Computed values

crystal  system  method  remark  result
surface reaction SiCl2F2* → SiCl2F* + F* on the Ni-terminated δ-Ni2Si(100) surface (axes b < a < c)  -  rev-vdW-DF2  not checked against measurements  reaction energy with each species adsorbed separately -0.25 eV
CH2C/Al3Ta(110) (Al-terminated)  -  rev-vdW-DF2  -  shortest interfacial C–Al bond, adsorbate C to surface Al 1.94 Å; shortest interfacial C–Ta bond, adsorbate C to surface Ta 2.41 Å; internal C-C bond length of the adsorbate 1.40 Å; internal C-H bond length of the adsorbate 1.10 Å
Mo-site Au in free-standing 2H-MoSe2 single layer  -  rev-vdW-DF2  a lower bound, as the guest's own compounds aren't counted; not checked against measurements  E^f(q = 0) at the Mo-rich limit, Au chemical potential set by bulk fcc Au 5.53 eV; E^f(q = 0) at the Se-rich limit, Au chemical potential set by bulk fcc Au 3.68 eV
solid Hf(C7H13N2)2(NMe2)2 (C7H13N2 has SMILES CN=C(C)C=C(C)[N-]C)  molecular solid, space group: P21/c, formula units per primitive cell: 4, packing: hypothetical, from the Zr analog  r2SCAN-D4//rev-vdW-DF2  the same calculation in rev-vdW-DF2 missed its lab check on differences between like compounds  static sublimation energy without vibrational contributions 120.9 kJ mol⁻¹; molar enthalpy of sublimation at T = 298 K, taken as the electronic sublimation energy minus 2RT 115.9 kJ mol⁻¹; D4 London dispersion contribution to the sublimation energy (no vibrations) 84.7 kJ mol⁻¹
otherwise clean Si(001)-(2×1) surface  band of the Si-Cl stretch of Cl bonded to Si (mixed with the motion of the slab's own bonds; one mode per cell) at the reacting site before the step Cl* + H* → HCl(g) (at the two atoms of one dimer (Si-Cl and Si-H)), cell area 2.4 nm²  DFT (PBEsol)  -  harmonic frequency 509 cm-1
Ag at a Σ = 13 (510)[001] symmetric tilt GB in face-centred cubic Cu  solute concentration at the boundary of 1 atom/0.98 nm²  RPBE  only its sign in r2SCAN was checked against measurements  Rice-Wang change in work of separation per solute atom, solute at its most stable site on either fracture surface (negative if embrittling) -0.02 eV
Si adatom on Si-terminated A15 Mo3Si(110)  ideal bulk truncation, energetically most favorable termination  DFT (PBEsol)  not checked against measurements  E_f^eff at 300 °C (relative to stoichiometric bulk) 0.41 eV
Ti(0001) with 0.8 I per nm² on its terrace  etch step *TiI + *I → TiI2(g) (the Ti is an adatom, and takes I from the terrace), 1.19 nm² cell  rev-vdW-DF2//r2SCAN+rVV10  not checked against measurements; its electronic state is in doubt; r2SCAN+rVV10's magnetism here may be an artefact; the open-shell product is less sure; the saddle may be that of another motion  highest overall barrier between any state and a later state, with the desorption step counted 5.44 eV
α-cristobalite SiO2 (101) with silanol number αOH = 4.9 nm⁻² (single silanols)  O atom (in a molecule with no bond to the surface; bonded to C; accepting 2 H bonds from O) of intact adsorbed hexafluoroacetylacetone (enol), adsorbed at an areal density of 0.61/nm²  r2SCAN+rVV10  -  O-C bond distance 1.24 Å; shortest d(H···A) of the accepted O–H···A hydrogen bonds 1.64 Å; vertical offset Δz from the highest non-H atom of the pre-adsorption surface 1.3 Å
ScF3(100) at its fivefold site  top Sc atom (originally bonded to 5 F) carrying 1 Me2amd (the surface has 1 F fewer; Me2amd = N,N'-dimethylacetamidinate), 1.62 nm² surface cell  r2SCAN+rVV10  -  Bader partial charge on the scandium atom 2.25 e; combined Bader charge of the ligands -0.54 e; outward atomic displacement of Sc 0.09 Å; shortest bond distance from the Sc atom to the surface 2.03 Å; CN of Sc to the surface (remaining bonds, excluding ligands) 5
clean Ru(0001)  reaction Hf(NMe2)4 → Hf(NMe2)3* + NMe2* (Hf(NMe2)4 = tetrakis(dimethylamido)hafnium) at a full inhibitor layer of acetic acid (bound by AcOH → C2H3O2* + ½ H2; 7.6 per nm²), less one molecule per cell,, 1.57 nm² supercell  r2SCAN+rVV10  not checked against measurements; a surface atom is drawn up, over an unknown barrier; from a constrained structure, not a true saddle  energy of the transition state with respect to the separated reactants 4.22 eV; barrier height measured from the adsorbed state 4.84 eV; ΔETS = ETS(with inhibitor) − ETS(without inhibitor), best site on each surface 7.42 eV
Hf0.5Zr0.5O2 with the monoclinic P21/c structure, Sr acceptors on 3.12% of the cation sublattice, O-site vacancies (1.56%) providing charge compensation  in-plane lattice fixed to the polar phase's (001) plane at +1% biaxial strain, most stable orientation of this phase, one Zr16Hf15SrO63 special quasirandom structure  DFT (LDA)  not checked against measurements  short lattice constant of the pseudocubic cell 5.053 Å; second-longest pseudocubic lattice parameter 5.197 Å; longest edge of the pseudocubic cell 5.259 Å